Simulation summary

Calculations on (CH3)3CNH* on the Si-terminated hexagonal MoSi2(10-11) surface with r2SCAN+rVV10//rev-vdW-DF2 (remark: the same calculation in rev-vdW-DF2 missed its lab check) yield a formation energy (against CH4(g), NH3(g) and H2(g)) of 1.46 eV.

With r2SCAN meta-GGA, we obtain for fluorine substituting for oxygen in amorphous InGaZnO4 (at an O site originally bonded to In at 2.06 Å, Zn at 2.16 Å, In at 2.21 Å, In at 2.24 Å, Fermi level at the conduction band minimum, against ½F2 and ½O2) (remark: a learned potential made the glass; not checked against measurements; one site in one model; in a larger cell the conduction band may take its electrons; includes a lasting rearrangement of the glass) a formation energy (charge -1) of 1.94 eV.

Calculations on interstitial O2 in amorphous In-Zn-O (In:Zn = 2:1) (at a site beside a void where it rests at charge 0 as a triplet O2 molecule, with O bonded to no metal, and O bonded to Zn at 2.27 Å, Zn at 2.45 Å, Fermi level at the conduction band minimum, against O2 gas) with HSE06 hybrid DFT (remark: a learned potential made the glass; not checked against measurements, and a related check on crystals missed; without dispersion; one site in one model) yield a formation energy (charge 0) of 1.23 eV, a formation energy (charge -1) of 0.94 eV and a formation energy (charge -2) of 0.70 eV.

With DD-PBE0, we obtain for a single N-for-O substitution in an amorphous oxide with cation composition In:Ga:Zn = 2:2:1 (at an O site with original bond lengths of 1.82 and 1.86 Å (Ga–O) and 1.95 Å (Zn–O), EF at the CBM, relative to ½N2 and ½O2) (remark: a learned potential made the glass; not checked against measurements, and a related check on crystals missed; a single hole may be bound too weakly; one site in one model) a formation energy (charge 0) of 4.46 eV.

With rev-vdW-DF2, we obtain for CH2OH adsorbed on Rh(111) precovered with 9.9 CO per nm² (1.01 nm² cell) (remark: this method missed its lab check on clean surfaces) a formation energy (against CH4(g), H2O(g) and H2(g)) of 1.33 eV and a change in adsorption energy from the clean surface (positive if weaker) of 0.42 eV.

With r2SCAN+rVV10//rev-vdW-DF2, we obtain for CHNH2 adsorbate on Ru/Si-terminated RuSi(110) in the CsCl structure (remark: the same calculation in rev-vdW-DF2 missed its lab check) a formation energy (against CH4(g), NH3(g) and H2(g)) of 1.36 eV.

With optB88-vdW//rev-vdW-DF2, we obtain for BF2 adsorbed on Mo(110) (remark: the same calculation in rev-vdW-DF2 missed its lab check) a formation energy (against HF(g), BH3(g) and H2(g)) of -3.45 eV.

Calculations on Ta(CH3CH(CH2)CH3)I4 adsorbed on Al-terminated Al3Ta(110) with rev-vdW-DF2 (remark: this method missed its lab check; some starts fell apart, so it may be short-lived) yield a formation energy (against Ta(s), CH4(g), HI(g) and H2(g)) of -2.46 eV.